Calculations on intermetallic Be4ReGa (#216) (+1% [111] uniaxial strain) with PBE yield a DOS near EF (about ±0.2 eV) of 0.534 states/eV per atom.
Calculations on ZrTi2N3 (zirconium titanium nitride) (#164) (external pressure of 5 GPa) with LDA yield a DOS near EF (about ±0.2 eV) of 0.337 states/eV per atom.
Calculations on CuSb2GaTe5 (#156) with PBE+D3(BJ) yield a DOS near EF (about ±0.2 eV) of 0.297 states/eV per atom.
With PBEsol+SOC, we obtain for Cu2ZrP2 (copper zirconium phosphide) (#164) (+2.4% [0001] uniaxial strain) a DOS near EF (about ±0.2 eV) of 0.159 states/eV per atom.
Calculations on YPt2CdP (P4/nmm) with PBEsol yield a DOS near EF (about ±0.2 eV) of 0.435 states/eV per atom.
With LAK, we obtain for Hf2SiGe (Pmmm) a DOS near EF (about ±0.2 eV) of 0.394 states/eV per atom.
With PBEsol, we obtain for Si5C3Ge2 (Cm) (+3.6% uniaxial strain along [001]) a DOS near EF (about ±0.2 eV) of 0.232 states/eV per atom and a stress along the uniaxial loading direction (positive for tension) of 5.375 GPa.
Calculations on TiAs (titanium arsenide) (#194) (under biaxial strain of -1% in the (0001) plane) with PBEsol yield a DOS near EF (about ±0.2 eV) of 0.437 states/eV per atom.
Calculations on WRuAs2Cl2 (P-6m2) with r2SCAN yield a DOS near EF (about ±0.2 eV) of 0.427 states/eV per atom.
With PBEsol, we obtain for intermetallic Fe4HgPb (#187) a DOS near EF (about ±0.2 eV) of 0.987 states/eV per atom, a degree of spin polarisation around EF of -57.83 % and a maximum site-projected spin moment of 2.607 μ_B.
With LDA, we obtain for WReS2Se2 (P3m1) a DOS near EF (about ±0.2 eV) of 0.501 states/eV per atom.
With PBE, we obtain for Sn6PbSi3 (Cm) a DOS near EF (about ±0.2 eV) of 0.034 states/eV per atom.
Calculations on Ti4CN2 (#139) with PBEsol yield a DOS near EF (about ±0.2 eV) of 0.592 states/eV per atom.
Calculations on Pd (Fm-3m) with LDA yield a DOS near EF (about ±0.2 eV) of 2.121 states/eV per atom and an average vF of 2.971 10⁵ m/s.
With vdW-DF, we obtain for MnP-type NiGe (under biaxial strain of -0.75% in the (001) plane) a DOS near EF (about ±0.2 eV) of 0.336 states/eV per atom.
Calculations on PtNiGeSi (P21/m) with PW91 yield a DOS near EF (about ±0.2 eV) of 0.346 states/eV per atom.